Q: What does DFT-PBE give for HfZr3O8 in Pmm2 (+3% biaxial strain in the (001) plane)?
A: The maximum distance from Zr to its first-shell neighbors is 2.112 Å and the strain along the (001) plane normal is -1.032 %.

Task: estimate the DFT-PBE result for NbZr₃N₄ in No. 65.
Answer: maximum distance from Zr to its first-shell neighbors 2.284 Å

Task: estimate the DFT (r2SCAN) result for ordered SrZr₀.₂₅Ti₀.₇₅O₃ in No. 47 (+1% biaxial strain in the (010) plane).
Answer: maximum distance from Zr to its first-shell neighbors 2.079 Å and strain along the (010) plane normal -0.634 %

Task: estimate the DFT-PBEsol result for CaZrTa₂O₈ in No. 5 (-1.5% biaxial strain in the (100) plane).
Answer: maximum distance from Zr to its first-shell neighbors 2.355 Å and strain along the (100) plane normal 1.015 %

Q: What does DFT (r2SCAN) give for HfZrTi₄N₆ in No. 12 (+1.6% uniaxial strain along [001])?
A: The maximum distance from Zr to its first-shell neighbors is 2.254 Å and the average lateral strain is -0.367 %.

Q: What does DFT-PBEsol give for HfZr7N8 in C2/m (-1.5% biaxial strain in the (001) plane)?
A: The maximum distance from Zr to its first-shell neighbors is 2.286 Å and the strain along the (001) plane normal is 1.280 %.

Q: What does DFT-PBEsol give for ordered Hf₀.₅Zr₀.₅O₂ in No. 59 (-1.6% uniaxial strain along [100])?
A: The maximum distance from Zr to its first-shell neighbors is 2.081 Å and the average lateral strain is 0.563 %.

Task: estimate the PBE+D3(BJ) result for ZrI₄ in No. 13 (-1.2% uniaxial strain along [100]).
Answer: maximum distance from Zr to its first-shell neighbors 3.029 Å and average lateral strain 0.339 %

Q: What does DFT-PBEsol give for ordered Zr₀.₅Ti₀.₅O₂ in No. 51 (-0.75% uniaxial strain along [010])?
A: The maximum distance from Zr to its first-shell neighbors is 2.183 Å and the average lateral strain is 0.277 %.

Task: estimate the DFT-PBEsol result for Zr₄Cu₄HgGe in No. 65 (+1% biaxial strain in the (010) plane).
Answer: maximum distance from Zr to its first-shell neighbors 3.232 Å and strain along the (010) plane normal -0.884 %

Task: estimate the DFT-PBEsol result for ZrV₃O₈ in No. 12 (-2% uniaxial strain along [010]).
Answer: maximum distance from Zr to its first-shell neighbors 2.068 Å and average lateral strain 0.717 %